{"formula": "Ru", "sg": "P6₃/mmc, No. 194", "case": "Rh_Ru at an edge ⟨a⟩ dislocation with a prismatic glide plane, Burgers vector 1/3⟨11-20⟩, line along [0001], glide plane (1-100), one defect per 8.5 Å of line", "xc": "GGA-PBEsol", "nearest-neighbor distance of Rh in the bulk [Å]": 2.64, "Löwdin partial charge of Rh in bulk material [e]": 0.20}
{"formula": "an extra Rh atom in amorphous Si3N4", "case": "charge +1, mean over cells' lowest sites", "xc": "r²SCAN", "remark": "this method missed its lab check; a learned potential made the glass; the guest binds to a flaw of the glass in some cells", "nearest-neighbour distance from Rh [Å]": 2.03}
{"formula": "an extra Rh atom in organosilicate glass (SiCOH) with one methyl group to each Si", "case": "charge +2, mean over cells' lowest sites", "xc": "r²SCAN", "remark": "this method missed its lab check; the glass is a bond-switching model", "nearest-neighbour distance from Rh [Å]": 1.98}